Pd(Ga) in gallium arsenide (charge 0, spin 3/2, about Td symmetry, nucleus: As with 4 Ga at 2.45 to 2.46 Å, 10.12 Å from the atom with the most spin, mean of 12 alike) was studied in HSE06 (remark: the ground state is unsure), where its ⁷⁵As NQCC equals 1.20 MHz, its net spin within the atom's Voronoi cell equals 0.008 electrons and its net p-electron spin within the atom's projector augmented-wave sphere equals 0.004 electrons.
Substitutional cobalt on the dysprosium site in dysprosium oxide (space group Ia-3) (site 8a, first coordination shell 6 × O, average site–O distance 2.28 Å) was studied in DD-RSH-CAM, where its d_min(Co–O), q = +2 equals 1.91 Å, its Δr(Co) from the lattice site, q = +2 equals 0.27 Å, its d_min(Co–O), q = +1 equals 1.96 Å, its Δr(Co) from the lattice site, q = +1 equals 0.16 Å, its d_min(Co–O), q = 0 equals 1.99 Å and its Δr(Co) from the lattice site, q = 0 equals 0.00 Å.
Within r²SCAN+rVV10, tetragonal (P42/nmc) ZrO2:V,N with V at a cation-site fraction of 3.12% and N at an anion-site fraction of 1.56% (fully relaxed Zr31VO63N supercell, one special quasi-random structure) is found to have a volume per cation of 33.53 Å3.
An O atom (bonded to 1 Ga and 3 Zn; 3.03 Å from the defect) at interstitial H (charge +1; as a hydroxyl; nearest metals Zn at 2.4 Å, Zn at 2.4 Å, Zn at 2.5 Å, Zn at 2.5 Å and Zn at 2.7 Å) in a-GaZnO (Ga:Zn = 1:5) was studied in r2SCAN (remark: such values missed their lab check; a learned potential made the glass; the sign means little, as η is near 1), where its ¹⁷O quadrupolar coupling constant C_Q equals -1.09 MHz and its quadrupolar asymmetry equals 0.99.
Within PBEsol on HSE06 geometries, an O vacancy (charge 0; 3.4 Å into the amorphous SiO2 from the interface; nearest its centre are Si at 1.3 Å, Si at 1.4 Å and O at 2.5 Å) in a stack of layer of (001)-oriented m-HfO2 with an amorphous SiO2 underlayer (remark: atoms' shifts narrowly missed their lab check; one small model of the interface) is found to have a defect-induced initial-state Si 2p CLS of a single atom at 1.3 Å from the centre of the defect of 0.00 eV, a defect-induced initial-state Si 2p CLS of a single atom at 1.4 Å from the centre of the defect of -0.05 eV, a mean initial-state O 1s core-electron binding energy shift (ΔCEBE) induced by the defect on 4 atoms lying 2.5 Å from its centre, the lower in value of 2 classes at that radius of 0.02 eV, an initial-state contribution to the defect-induced O 1s binding-energy shift ΔE_B of an individual atom 2.5 Å from the defect center (algebraically higher of 2 distinct shifts at that distance) of 0.06 eV, a defect-induced initial-state O 1s CLS of a single atom at 2.6 Å from the centre of the defect of -0.02 eV and a defect-induced initial-state O 1s CLS of a single atom at 3.3 Å from the centre of the defect of -0.09 eV.
Within DD-RSH-CAM, Ba(Al) in tetragonal InAlP2 (space group P-4m2, tetragonal) (remark: a charge may not be stable; this method missed its lab check) is found to have a transition level (0/+2) above E_v of 0.19 eV and a transition level (0/+2) below E_c of 2.19 eV.
The F(O)–H(i) complex in zircon (ZrSiO4) (charge +1, spin 1/2, about C1 symmetry, nucleus: Zr with 7 O at 2.12 to 2.49 Å and 1 F at 2.35 Å, with the most spin) was studied in PBEsol on HSE06 geometries (remark: not checked against measurements; this charge is never the stable one), where its e²qQ/h (⁹¹Zr) equals 45.5 MHz.
Within rev-vdW-DF2//r²SCAN+rVV10, the reaction O-H* + (O)2InMe* → (O)3In* + CH4 (later ligand exchange; following O-H* + InMe3 → O-InMe2* + CH4 and then O-H* + O-InMe2* → (O)2InMe* + CH4; the grafted In is bonded to two O and one OH of the surface) on hydroxylated α-Al2O3(0001) with 15.3 bridging OH per nm² (simulation box cross-sectional area: 1.37 nm2) (remark: not checked against measurements) is found to have a reaction energy to the separated products of 1.35 eV, a ΔE_rxn to the adsorbed products, prior to product desorption of 1.14 eV and a desorption energy E_des of the gaseous product of 0.21 eV.
Within r²SCAN+rVV10, B1-phase Al0.67Sc0.33N with Ca occupying 8.33% and Ti occupying 8.33% of cation sites (fully relaxed Al24Sc16Ti4Ca4N48 supercell, one special quasi-random structure) (remark: not checked against measurements) is found to have a unit-cell parameter a of 4.307 Å.
An N atom (in C6H18N3Zr; bonded to 2 H and Zr; accepting an H bond from O) of the adsorbed product of the step O-Zr(NEtMe)3* + NH3 → O-Zr(NH2)(NEtMe)2* + HNEtMe (earlier: Zr(NEtMe)4 binds at O-H and loses NEtMe as HNEtMe) on (101) face of alpha-cristobalite SiO2 carrying 4.9 hydroxyls per square nanometre as single silanols (θ = 0.61 nm⁻²) was studied in r²SCAN ΔSCF on r²SCAN+rVV10 geometries (remark: its lab check passed, but had no case like this; the product may have lower forms), where its N 1s core ionization energy (relative to the vacuum level of the surface with no adsorbate, calibrated using one experimental peak) equals 403.34 eV.
a single Co adatom on Mo(110) with Mn in a quarter of its top layer was studied in transition-state theory on PBEsol (remark: not checked against measurements; a lower route may have been missed; the added element's arrangement is assumed), where its single-path hopping rate in the most favourable direction at 25 °C equals 55 s⁻¹, its single-path hopping rate in the most favourable direction at 100 °C equals 7700 s⁻¹, its single-path hopping rate in the most favourable direction at 250 °C equals 2.1e+06 s⁻¹ and its single-path hopping rate in the most favourable direction at 400 °C equals 4.8e+07 s⁻¹.
CH3NC(CH3)N on the Ni/Si-terminated NiSi(010) surface (b < a < c setting) was studied in rev-vdW-DF2, where its sum of net atomic Bader charges over the adsorbate equals -1.40 e, its adsorption-induced work function change at a coverage of one adsorbate per 1.16 nm² equals -0.85 eV and its maximum harmonic vibrational wavenumber of the adsorbate equals 3040 cm⁻¹.
An O atom (bonded to 2 Ge at 1.74 to 1.80 Å with an angle of 167°; 1.8 Å from the defect's centre; 0.5 Å into the Ge from the interface) at a Ge dangling bond (backed by two Ge and one O) (charge -1; 0.3 Å into the Ge from the interface) in a stack of GeO2 on Ge(001) was studied in HSE06 (remark: one small model of the interface), where its ground-state IAO charge of O equals -0.83 e.
Within r2SCAN, nonpolar orthorhombic Pbcn HfO2 co-doped with 6.25% Sc on the cation sublattice and 3.12% H on the anion sublattice (fully relaxed Hf30Sc2O62H2 supercell, one special quasi-random structure) (remark: not checked against measurements) is found to have a shortest lattice parameter of the pseudocubic cell of 4.907 Å, an intermediate edge length of the pseudocubic cell of 5.220 Å and a largest of the three pseudocubic cell lengths of 5.728 Å.
An O atom (bonded to 1 In and 2 Ga; 3.10 Å from the defect) at an O vacancy (charge +2; the missing O was bonded to 1 In and 2 Ga; nearest metals Ga at 1.7 Å, Ga at 2.3 Å, In at 2.5 Å, Ga at 3.0 Å and Ga at 3.2 Å) in a-InGaO (In:Ga = 1:5) was studied in LAK on r²SCAN geometries (remark: such values missed their lab check; a learned potential made the glass; the sign means little, as η is near 1), where its ¹⁷O quadrupolar coupling constant C_Q equals 3.92 MHz.
Within HSE06 on r²SCAN geometries, a Zn atom (bonded to 4 O; 3.51 Å from the defect) at interstitial H (charge -1; as H on metal; nearest metals Ga at 1.6 Å, Ga at 2.3 Å, Ga at 2.6 Å, Ga at 3.0 Å and Ga at 3.2 Å) in amorphous Ga-Zn oxide (Ga:Zn = 5:1) (remark: such values missed their lab check; a learned potential made the glass; usually not the lowest form at this charge) is found to have a ⁶⁷Zn quadrupolar coupling constant C_Q of -5.4 MHz.
Within harmonic transition-state theory on rev-vdW-DF2, the reaction Si2Cl6* → SiCl2SiCl3* + Cl* on Si-terminated NbSi2(10-12) precovered with 5.2 I per nm² (1.53 nm² cell) (remark: this method missed its lab check on clean surfaces' barriers; DFT didn't follow the whole path; may be too fast, as any rise to the separated fragments isn't counted) is found to have a log10 of the forward rate constant in s⁻¹ at 200 °C of -0.3, a log10 of the forward rate constant in s⁻¹ at 300 °C of 1.8, a log10 of the forward rate constant in s⁻¹ at 400 °C of 3.3 and a log10(reaction probability per collision from the gas) at 300 °C, site blocking by the layer ignored of -10.5.
the splitting of Zn(OH)(H2O)2-OSn(OH)3 at the Zn-O linkage by aqueous HCl etchant (cluster model for IGZO, ITO and other In, Ga, Zn or Sn oxides) (pathway with the new ligand coordinating to the metal first, 3 additional explicit waters, preformed etchant complex at 1 mol/L) was studied in ωB97M-V/C-PCM//B3LYP-D4 (remark: this method missed its lab check; the metal has fewer neighbors than in many solids, so may react far more easily than its film; the metal may hold too few waters; ωB97M-V's barriers on metals are below measured ones; forms with a further bridge, which can be much lower, were left out), where its Gibbs energy of activation at 25 °C taken as the largest increase from the reactants or any preceding minimum equals 29.7 kJ/mol and its log10(k_Eyring/s⁻¹) per bond at 25 °C with 1 mol/L pre-associated etchant equals 7.6.
Within r²SCAN+rVV10//rev-vdW-DF2, CH3CHOH adsorbed on Ru(0001) with a precoverage of 2.9 CH2CHCH2 nm⁻² (slab area 1.02 × 10⁻¹⁴ cm² per cell) (remark: the same calculation in rev-vdW-DF2 missed its lab check on clean surfaces) is found to have a ΔE_form with CH4, H2O and H2 gases as the energy reference of 1.45 eV and an adsorption energy penalty vs. the clean surface (positive = weaker binding) of 0.21 eV.
An H atom (neighbours Ga at 1.68 Å (which has 3 O), In at 1.92 Å (4 O); nearest O at 2.67 and 2.71 Å) at an O vacancy with one H 3.2 Å away (charge 0; as H on metal; the missing O was bonded to 3 In and 1 Ga; the metals nearest to the vacant site are In at 1.9 Å, Zn at 2.1 Å, In at 2.3 Å, Ga at 3.0 Å and Ga at 3.5 Å) in low-density amorphous structure of InGaZnO4 at 5.53 grams per cubic centimetre was studied in LAK on r²SCAN geometries (remark: not checked against measurements; a learned potential made the glass; this form is never the stable one in HSE06), where its ¹H Fermi contact hyperfine coupling equals 6.6 MHz, its A_min(¹H) (hyperfine principal value of smallest magnitude) equals 5.4 MHz, its intermediate-magnitude principal value of the ¹H hyperfine tensor equals 5.7 MHz and its largest-magnitude principal value of the ¹H hyperfine tensor equals 8.7 MHz.
Sc(CH3C(O)CHC(CH2)O)(acac) adsorbed on Sc/Si-terminated ScSi(010) (axes c < a < b) (acac: acetylacetonate) was studied in rev-vdW-DF2 (remark: this method missed its lab check), where its ΔE_f [Sc(s), CH4(g), H2O(g), H2(g) reference] equals 1.62 eV.
Within r²SCAN+rVV10//rev-vdW-DF2, the reaction Ir(C2H4)2(Cp)* → Ir(C2H4)(Cp)* + C2H4* on Ir(100) (remark: the same calculation in rev-vdW-DF2 missed its lab check) is found to have an energy barrier for the surface reaction from the adsorbed initial state of 1.64 eV and a TS energy vs. gas-phase reactant of -0.36 eV.
Cd single atom on defective free-standing 1H-WSe2 monolayer with a seven-atom vacancy (1 W + its 6 Se neighbours) was studied in r²SCAN+rVV10 (remark: not checked against measurements; the empty opening is metastable; the atom falls into the opening, which then holds it; leaving the opening costs more), where its penetration barrier through the sheet from the landing site equals 0.00 eV.
Within r2SCAN, the 108 O atoms in a-InGaO (In:Ga = 1:1) (pristine, quenched model 6) (remark: not checked against measurements; a learned potential made the glass) is found to have an atom-to-atom spread (1σ) of the initial-state O 1s shift of 0.34 eV, a lowest initial-state O 1s core-level shift (CLS) with respect to the mean binding energy of -0.80 eV and a maximum initial-state O 1s CLS (site BE minus the atoms' mean BE) of 1.14 eV.
The N(O)–N(O) complex in rutile tin dioxide (space group P4_2/mnm, tetragonal) (charge +2, spin 1, about C1 symmetry, nucleus: Sn with 4 O at 1.94 to 2.08 Å and 2 N at 2.12 to 2.41 Å, 2.12 Å from the atom with the most spin) was studied in HSE06 (remark: the isotropic part lacks core polarization), where its isotropic ¹¹⁹Sn hyperfine coupling constant A_iso equals -122 MHz and its anisotropic ¹¹⁹Sn hyperfine coupling constant b (A∥ = a + 2b) equals -24.8 MHz.
Within r²SCAN+rVV10 with HSE06 band edges + a hydrogenic model with r²SCAN's band mass, Er(Hf) in 1T-hafnium disulfide (space group P-3m1, trigonal) (remark: this method missed its lab check; 4f levels left out) is found to have an acceptor level (-1/0) above E_v of 0.03 eV and an acceptor level (-1/0) below E_c of 1.82 eV.
The N(O)–Sc(Hf) complex in polar orthorhombic hafnium oxide (space group Pca2_1, orthorhombic) (charge +1, spin 1/2, on the O site with 3 Hf at a mean 2.10 Å, about C1 symmetry, nucleus: O with 3 Hf at 2.04 to 2.13 Å, 2.56 Å from the atom with the most spin) was studied in HSE06 (remark: the electron may be partly the host's own), where its ¹⁷O HFC principal value A_ii (lowest in magnitude) equals -4.29 MHz, its ¹⁷O principal hyperfine coupling constant (middle by magnitude) equals -4.64 MHz, its oxygen-17 hyperfine interaction tensor eigenvalue farthest from zero equals -19.9 MHz and its core-polarisation term of the isotropic ¹⁷O HFCC equals 4.06 MHz.
An O atom (bonded to 1 In and 3 Zn; 2.95 Å from the defect) at interstitial H (charge -1; as a hydroxyl; nearest metals Zn at 2.5 Å, Zn at 2.5 Å, Zn at 2.5 Å, Zn at 2.6 Å and Zn at 3.1 Å) in a-InZnO (In:Zn = 1:5) was studied in r2SCAN (remark: not checked against measurements; a learned potential made the glass; it may ionize in a larger cell; metals trap two of the electrons, and in HSE06 such forms are almost never as stable as charge +1; without the cell's charged background, about 0.2 eV higher per unit of positive charge; with the core hole its sign may differ), where its O 1s binding energy shift in the initial-state approximation, relative to the O mean in the pristine film equals -0.18 eV and its O 1s BE shift (initial state only, same atom, defective minus pristine) equals -0.07 eV.
Within PBEsol, diffusion of the pair of substitutional P and a vacancy on Co sites along the Σ5 (310)[001] symmetric tilt grain boundary in fluorite CoSi2 (remark: not checked against measurements; the defect's lowest form includes an antisite, and might come apart) is found to have a point-defect segregation energy from bulk CoSi2 (negative if exothermic) of -2.48 eV.
Within r²SCAN ΔSCF on r²SCAN+rVV10 geometries, a surface Ti atom (bonded to 3 N, and to O and C of the adsorbate; 0.8 Å above the adsorbate-free surface's top heavy atom) beside intact adsorbed hexafluoroacetylacetone (enol) on (111)-oriented TiN with one NH on every N site of the next growth layer (θ = 1.08 nm⁻²) (remark: its lab check passed, but had no case like this; an idealized termination; its calibration, in a metal, may not carry over; a bond of the surface opens) is found to have a BE(Ti 2p3/2) relative to the Fermi edge with single-line experimental calibration of 455.38 eV.
Si on Ir's site in amorphous Ir45Ta55 (mean over sites) was studied in PBEsol on r²SCAN geometries (remark: the same calculation in r2SCAN missed its lab check; a learned potential made the glass; only 1 site gave a value; sites were chosen for an easy hop of the host's atom), where its activation energy of the vacancy hop relative to that of Ir itself (difference in barriers minus vacancy binding) equals -0.35 eV.
The recoil ejection of As from the surface of bare In0.5Ga0.5As(110) (kick along the outward normal to the As atom, which has 2 As-Ga and 1 As-In bonds to the surface and lies 0.18 Å below the highest atom, 1.46 nm² cell at 0 K) was studied in r²SCAN+rVV10 on r²SCAN geometries (remark: not checked against measurements), where its energy required to fully detach neutral As without re-optimisation of any atomic positions equals 5.68 eV.